Simulation summary

We ran r2SCAN on BaZnOS [Cmcm] and found that its magnetization M is 0.00 μ_B/atom.

When ZnHfS3 [Cmc21] is calculated with r²SCAN+rVV10, the magnetization M is 0.00 μ_B/atom.

When Ca3SnN [Pnma] is calculated with r²SCAN+rVV10, the magnetization M is 0.00 μ_B/atom.

When MoAlB MAB phase is calculated with r²SCAN+rVV10, the magnetization M is 0.00 μ_B/atom.

When SrPtSb [P-6m2] is calculated with PBEsol, the magnetization M is 0.00 μ_B/atom.

When orthorhombic PbGe₂S₃ [Pnma, #62] is calculated with r²SCAN+rVV10, the magnetization M is 0.00 μ_B/atom.

We ran r2SCAN on orthorhombic NbSe₄ [Pccm, #49] and found that its magnetization M is 0.00 μ_B/atom.

We ran r²SCAN+rVV10 on trigonal CaMgCdBr₆ [P312, #149] and found that its magnetization M is 0.00 μ_B/atom.

When rhombohedral K₂Sn₂O₃ [R32, #155] is calculated with PBEsol, the magnetization M is 0.00 μ_B/atom.

When Ca2CuZn [P63/mmc] is calculated with r²SCAN+rVV10, the magnetization M is 0.00 μ_B/atom.

We ran r2SCAN on tetragonal ReAl [P4/nmm, #129] and found that its magnetization M is 0.00 μ_B/atom.

When NaMgSb [Pnma] is calculated with HSE06, the magnetization M is 0.00 μ_B/atom.

When orthorhombic WO₂Br₂ [Fmm2, #42] is calculated with optB86b-vdW, the magnetization M is 0.00 μ_B/atom.

When rhombohedral SmO(OH) [R3m, #160] is calculated with r2SCAN (remark: 4f moments left out), the magnetization M is 0.00 μ_B/atom.

We ran r²SCAN+rVV10 on triclinic ordered In₂Te₀.₅Se₂.₅ [P1, #1] and found that its magnetization M is 0.00 μ_B/atom.

We ran r2SCAN on monoclinic SrAcAlO₄ [C2/m, #12] and found that its magnetization M is 0.00 μ_B/atom.

We ran r²SCAN+rVV10 on RaGa2Ge2 [I4/mmm] and found that its magnetization M is 0.00 μ_B/atom.

We ran HSE06 on tetragonal Li₂CaTa₂O₇ [I4/mmm, #139] and found that its magnetization M is 0.00 μ_B/atom.

We ran r2SCAN on orthorhombic Sb₂O₃ [Pccn, #56] and found that its magnetization M is 0.00 μ_B/atom.

We ran r2SCAN on orthorhombic ErCo₃Si₂ [Imma, #74] (remark: 4f moments left out) and found that its magnetization M is 0.00 μ_B/atom.

When rhombohedral Bi₂Te₃ [R3m, #160] is calculated with HSE06+D3, the magnetization M is 0.00 μ_B/atom.

When monoclinic Cs₄RbAu₂Cl₃ [P2/m, #10] is calculated with r²SCAN+rVV10, the magnetization M is 0.00 μ_B/atom.

When cubic LiZnP [F4̄3m, #216] is calculated with r²SCAN+rVV10, the magnetization M is 0.00 μ_B/atom.

We ran HSE06 on OsB [P-6m2] and found that its magnetization M is 0.00 μ_B/atom.

We ran r2SCAN on triclinic OsP₃ [P1̄, #2] and found that its magnetization M is 0.00 μ_B/atom.

When rhombohedral NaNdS₂ [R3̄m, #166] is calculated with r2SCAN (remark: 4f moments left out), the magnetization M is 0.00 μ_B/atom.

We ran HSE06+D3 on orthorhombic ordered SnSe₀.₅S₀.₅ [Pmn2₁, #31] and found that its magnetization M is 0.00 μ_B/atom.

We ran HSE06+D3 on tetragonal Zn₂SeBr₂ [P4̄m2, #115] and found that its magnetization M is 0.00 μ_B/atom.

When tetragonal NbTcSb [I4/mmm, #139] is calculated with r2SCAN, the magnetization M is 0.00 μ_B/atom.

We ran r2SCAN on tetragonal BaIr₂P₂ [I4/mmm, #139] and found that its magnetization M is 0.00 μ_B/atom.

We ran PBE on hexagonal BaZnP [P6₃/mmc, #194] and found that its magnetization M is 0.00 μ_B/atom.

When tetragonal Cu₁₆Si₁₁O₂₄ [P4̄, #81] is calculated with r2SCAN, the magnetization M is 0.00 μ_B/atom.